double perovskite AgCs2AsCl6 | r2SCAN meta-GGA | magnetic moment per atom 0.00 μ_B/atom
Ga2ZnSe4 (P-42c, no. 112) | r2SCAN meta-GGA | magnetic moment per atom 0.00 μ_B/atom